Compound; Case; Theory; Remark; Result
GaN (gallium nitride); Y_Ga, uncharged; DFT-r2SCAN; -; "on-site spring constant k_min of yttrium in the most compliant direction 17.9 eV/Å²; intermediate principal on-site spring constant k_mid of yttrium 21.4 eV/Å²; on-site spring constant k_max of yttrium in the direction of greatest stiffness 21.4 eV/Å²"
aqueous [PdCl3(H2O)]⁻; square planar, singlet; ωB97M-V/SMD//B3LYP-D4 with no outer waters; -; "orbital energy of the HOMO -9.190 eV; E_LUMO (possibly a diffuse state) -0.555 eV; solvation energy from a continuum solvent model -241.9 kJ/mol; dipole moment relative to the centre of mass 8.67 D"
reaction Mo((CH3)3CNH)((CH3)3CN)(NH3)* → Mo((CH3)3CNH2)((CH3)3CN)(NH2)* on Mo/N-terminated β-Mo2N(001); -; rev-vdW-DF2; "this method puts whole depositions too far uphill; the program warned about an electronic state"; surface reaction energy ΔE, each adsorbate in its own cell -0.02 eV
H2O* + O* → 2 OH* on the W(110) surface; -; harmonic transition-state theory on r2SCAN+rVV10//rev-vdW-DF2; the same calculation in rev-vdW-DF2 missed its lab check on barriers; log10 of the reverse rate constant in s⁻¹ at 300 °C, per site at unit coverages 9.7
gas-phase dissociative electron attachment e⁻ + ZrCl3(acac) → ZrCl3 + acac⁻; acac: acetylacetonato; ωB97M-V//ωB97X-D3(BJ); not checked against measurements; minimum energy thermochemically required for the reaction at 0 K 2.43 eV
Si–Si bond breaking by HF attack on Si(OH)3-SiH3 in water (cluster model for Si); explicit solvation by 6 further H2O, 1 mol dm⁻³ etchant, by an associative mechanism; ωB97M-V/C-PCM//B3LYP-D4; "this method missed its lab check; the change with temperature is unreliable"; decadic logarithm of the Eyring–Polanyi rate per bond in s⁻¹ at 80 °C with etchant at 1 mol dm⁻³ -0.3
CuAu-I Ga0.5Al0.5As; Ru_i, atomically ordered alloy; DFT-HSE06; "a lower state may be missing; this method missed its lab check"; "highest stable charge state 2 e; lowest stable defect charge state 0.00 e"
the reaction CH3NC(CH3)O* + O* → CH3NC(CH2)O* + OH* on Ru(10-11); -; harmonic transition-state theory on optB88-vdW//rev-vdW-DF2; "the same calculation in rev-vdW-DF2 missed its lab check on barriers; the barrier may be too low, as DFT didn't follow the whole path"; "log10(kf/s⁻¹) at 200 °C, per site at unit coverages 1.2; log10(kf/s⁻¹) at 300 °C, per site at unit coverages 3.2; log10(kf/s⁻¹) at 400 °C, per site at unit coverages 4.6; log10 of the reverse rate constant in s⁻¹ at 300 °C, per site at unit coverages 6.1"
monoclinic gallium oxide; Si_Ga–O_i complex, charge state +1, Ga site with 4 O neighbours at 1.84–1.87 Å and O site with 3 Ga neighbours at 1.84–1.94 Å; DFT-r2SCAN; -; "Bader charge on a single Ga atom at 3.0 Å from the defect centre, the higher of 2 distinct values there 2.00 e; mean QTAIM charge q(Ga) of 2 atoms 3.2 Å from the centre of the defect 2.00 e; mean QTAIM charge q(Ga) of 2 atoms 3.7 Å from the centre of the defect 1.91 e; Bader charge on a single O atom at 3.8 Å from the defect centre -1.30 e; Bader charge on a single Ga atom at 3.9 Å from the defect centre 2.00 e"
two-atom system of uncharged Mg and Se in free space; spin-polarized (unrestricted), lowest state found; scalar-relativistic r2SCAN; -; "expectation value of the total spin-squared operator S² at r = 0.2 Å 2.00; expectation value of the total spin-squared operator S² at r = 0.25 Å 2.00; expectation value of the total spin-squared operator S² at r = 0.3 Å 2.00; expectation value of the total spin-squared operator S² at r = 0.35 Å 0.00; expectation value of the total spin-squared operator S² at r = 0.4 Å 0.00; expectation value of the total spin-squared operator S² at r = 0.45 Å 0.00"
4H-silicon carbide; W_Si, substitutional site 2a, coordination number 4 with C ligands, mean bond length at the site 1.88 Å; DFT-HSE06; -; full width at half maximum of the emission band at 300 K for hole capture at charge 0 0.43 eV
amorphous Ta2O5 surface bearing 4.7 OH groups per nm²; reaction Hf(NEtMe)4 → Hf(NEtMe)3* + NEtMe* (Hf(NEtMe)4 = tetrakis(ethylmethylamido)hafnium), A = 1.27 nm² per cell; rev-vdW-DF2//r2SCAN+rVV10; "r2SCAN+rVV10 missed its lab check on barriers; one patch of a glass that a learned potential made; other bonds change too; the slab has a lower form"; transition-state energy relative to the separated reactants -1.19 eV